First-principles data

We ran r²SCAN on lonsdaleite-type tin and found that its interband ε2 (3 eV) is 21 and its interband ε2 (5 eV) is 6.7. When ZnZr3 in Pmma is calculated with r²SCAN, the nearest neighbours (Zr–Zn) is 2.84 Å and the nearest neighbours (Zr–Zr) is 3.00 Å. We ran r²SCAN on CLa3Tl in Pm-3m and found that its nearest neighbours (La–C) is 2.62 Å and its nearest neighbours (La–Tl) is 3.71 Å. When Al2Au5Bi in Immm is calculated with r²SCAN, the theoretical band gap is 0.00 eV. We ran r2SCAN+rVV10 on Cl8Pb2TlY in P2/m and found that its theoretical least direct gap is 3.84 eV and its theoretical band gap with spin-orbit coupling is 2.90 eV. We ran r²SCAN on SrCaAl2 in Amm2 and found that its interband ε2 (0.5 eV) is 25, its interband ε2 (0.75 eV) is 21, its interband ε2 (1 eV) is 23, its interband ε2 (1.25 eV) is 23, its interband ε2 (1.5 eV) is 16 and its interband ε2 (2 eV) is 13. When Sb-121 Mossbauer data on AgNi12Sb3 in P4/mmm is calculated with r²SCAN, the mean isomer shift against InSb is 2.94 mm/s. When I2Se2Zr in C2/m is calculated with r2SCAN + SOC, the valence spin splitting is 0.00 meV, the valence spin splitting coefficient α is 0.00 eV Å, the conduction spin splitting is 0.00 meV and the conduction spin splitting coefficient α is 0.00 eV Å. We ran r²SCAN on RbSi3BO8 in C2 and found that its electrons per atom (filled shells, O 2p) is 5.1 and its band centre from the valence band top (filled shells, O 2p) is -3.08 eV. We ran r²SCAN on LiCe2Ag3S6 in C2/m and found that its nearest neighbours (Ce–S) is 2.58 Å, its nearest neighbours (Ag–S) is 2.59 Å and its nearest neighbours (Li–S) is 2.68 Å. We ran r²SCAN on Hf4N in Pm-3m and found that its permittivity at 633 nm (ε1) is -0.70 and its permittivity at 633 nm (ε2) is 20. We ran r2SCAN+rVV10 on Ba2ZnS3 in Pnma and found that its electron mass (along b) is 0.31 m_e, its electron mass (along a) is 0.96 m_e and its electron mass (along c) is 1.1 m_e.